{"compound": "clean W(110) surface", "system": "reaction MoCl5 → MoCl5* (between the inhibitors) at a full inhibitor layer of ethanol (bound by EtOH → C2H5O* + ½ H2; 6.7 per nm²), less one molecule per cell,, surface cell area 1.48 nm², p = 10 Pa", "method": "transition-state theory on r2SCAN+rVV10", "remark": "not checked against measurements; each molecule is taken to wait as the bound ion; from a constrained structure, not a true saddle; the inhibitors move aside, over an unknown barrier; the reference layer relaxed to a lower form; the top may be a constrained point on the way into the layer; with estimated vibrations", "log10 of the reverse rate constant in s⁻¹ (400 °C)": -8.2, "log10 of the reaction probability per collision (400 °C)": 0.0}
{"compound": "clean Ru(0001) surface", "system": "reaction [C4H8O3P]H* + RuO4 → [C4H8O3P]ORuO2(OH)* at a full inhibitor layer of butylphosphonic acid (bound by BuPO3H2 → PC4H10O3* + ½ H2; 5.7 per nm²), surface cell area 1.57 nm², p = 10 Pa", "method": "transition-state theory on r2SCAN+rVV10", "remark": "not checked against measurements; each molecule is taken to wait as the bound ion; the reference layer relaxed to a lower form; with estimated vibrations", "log10 of the reverse rate constant in s⁻¹ (250 °C)": -5.3, "log10 of the reaction probability per collision (250 °C)": -6.7}
{"compound": "amorphous Al2O3 with 7.2 OH/nm²", "system": "reaction [C2H5O]* + Mo(NtBu)2(NMe2)2 → NMe2* + [C2H5O]Mo(NtBu)2(NMe2) (Mo(NtBu)2(NMe2)2 = bis(tert-butylimido)bis(dimethylamido)molybdenum) at a full inhibitor layer of ethanol (bound by EtOH + OH* → C2H5O* + H2O; 5.4 per nm²), less one molecule per cell,, surface cell area 1.11 nm², p = 10 Pa", "method": "transition-state theory on ωB97M-V//r2SCAN+rVV10", "remark": "not checked against measurements; from a constrained structure, not a true saddle; in the adsorbed product the ligand only bridges to the surface; one patch of a glass that a learned potential made; the constraint may raise the top; the slab has a lower form; with estimated vibrations", "log10 of the reverse rate constant in s⁻¹ (250 °C)": 6.9}
{"compound": "amorphous SiO2 with 4.1 OH/nm²", "system": "reaction O-H* + Ru(PhEt)(Et-chd) → O-Ru(PhEt)(Et-chd·H)* (Ru(PhEt)(Et-chd) = (1-ethyl-1,4-cyclohexadiene)(ethylbenzene)ruthenium) at a full inhibitor layer of acetic acid (bound by AcOH + OH* → C2H3O2* + H2O; 3.4 per nm²), less one molecule per cell,, surface cell area 1.45 nm², p = 10 Pa", "method": "transition-state theory on HSE06-D3(BJ)//r2SCAN+rVV10", "remark": "not checked against measurements; a spectator ligand has slipped on or left its metal; an unconfirmed saddle; one patch of a glass that a learned potential made; the slab has a lower form; with estimated vibrations", "log10 of the reverse rate constant in s⁻¹ (250 °C)": 7.5}